crystal	case	theory	remark	effective correlation energy U [eV]
N_O defect in melt-quenched amorphous InGaZnO4 (quench rate: 270 K/ps)	where the removed O had bonds to Ga (1.90 Å), Zn (1.98 and 2.05 Å) and In (2.19 Å)	DD-PBE0	a learned potential made the glass; not checked against measurements, and a related check on crystals missed; a single hole may be bound too weakly; one site in one model	-0.02